Simulation summary

At the vdW-DF3-opt1 level, the neutral Nb self-interstitial in Y₂Nb₂C₃ (space group P1̄) (35-atom cell, chemical potentials of the pure elements) (remark: doubtful: it includes the strain energy of another functional's geometry) shows an E_f of 4.08 eV. At the DFT (LDA) level, a sheet of Hf2ZrSe6 (space group C2/m) (2 layers) shows an EA of 5.41 eV. According to DFT-PBEsol, the (001) Ba₂NiN₂ surface (space group I4/mmm) (18.9 Å thin film) has a surface energy γ of 0.55 J/m². At the r2SCAN+SOC level, a substitutional Au impurity at the Cu site in Y₂ScNiCu₂Al₃ (space group Amm2) (on 1 of 8 sublattice sites) shows a density of states within about 0.4 eV of the Fermi energy of 0.595 states/eV per atom. At the DD-r2SCANH level, a substitutional La impurity at the Sr site in Sr₂VPO₇ (space group Cm) (on 1 of 6 sublattice sites) (remark: doubtful) shows a computed max. energy gap near EF of 3.032 eV. At the PET-OMat-S (machine-learned potential) level, neutral antisite Pt on the Pd sublattice in Fe₃PtPdNi₃ (space group P4mm) (32-atom cell, chemical potentials of the pure elements) shows an E_f of -0.53 eV. At the DFT-PBEsol level, a neutral Mo vacancy (next to 4 Al, 9 Mo and 1 Ti) in TiMo5Al2 (space group R-3m) (32-atom cell, from the pure elements) (remark: doubtful) shows an E_f of 0.69 eV. At the DFT-r2SCAN level, WNi₆Cu₅ (space group Cmmm) (remark: doubtful: the average over energy may be far from the value at the Fermi level itself, and can even change the other way) shows a density of states within about 0.4 eV of the Fermi energy of 0.606 states/eV per atom.